DFT results

Mg₂Cd₃Se₂Te₃ (space group Imm2)
functional: PBEsol
lowest optical phonon at the zone centre (negative if imaginary): 29.32 cm⁻¹

CaLiScIn (space group F-43m), on the lattice of CaMgScIn
functional: HSE06
lowest optical phonon at the zone centre (negative if imaginary): 124.2 cm⁻¹

fergusonite lutetium niobate (space group C2/c), +2% biaxial strain in the (001) plane, other dimensions held
functional: r2SCAN
lowest optical phonon at the zone centre (negative if imaginary): 103.8 cm⁻¹

ordered ZrIn₀.₅Ga₀.₅ (space group P4/mmm)
functional: PET-OMat-S (machine-learned potential)
lowest optical phonon at the zone centre (negative if imaginary): 90.30 cm⁻¹

Nb₃SeS₅ (space group R3)
functional: rVV10
lowest optical phonon at the zone centre (negative if imaginary): 92.60 cm⁻¹

Sb₃Se₂ (space group R-3m), -1.2% biaxial strain in the (0001) plane
functional: GAM
lowest optical phonon at the zone centre (negative if imaginary): 10.30 cm⁻¹

Mg₃ZnSeTe₃ (space group Pm)
functional: MACE-MPA-0 (machine-learned potential)
lowest optical phonon at the zone centre (negative if imaginary): 40.49 cm⁻¹

Mg₃Nb₂O₈ (space group C2/m), -4.5% uniaxial strain along [001]
functional: HSE06
lowest optical phonon at the zone centre (negative if imaginary): 125.9 cm⁻¹